{"compound": "SrGe₂I₆", "space_group": "C2/m", "system": "free-standing 2D crystal, 2L", "method": "r2SCAN+rVV10", "electron affinity (EA) [eV]": 3.71}
{"compound": "SnMgPAs (010)", "space_group": "Cc", "system": "4.2 Å thick", "method": "HSE06", "electron affinity (EA) [eV]": 3.91}
{"compound": "AsSeCl", "space_group": "C2/m", "system": "free-standing 2D crystal, 1 layer thick", "method": "HSE06+D3", "electron affinity (EA) [eV]": 4.65}
{"compound": "strontium zinc silicide SrZnSi", "space_group": "P6₃/mmc", "system": "(112̄0) surface, 8.5 Å thick", "method": "optB86b-vdW", "electron affinity (EA) [eV]": 3.24}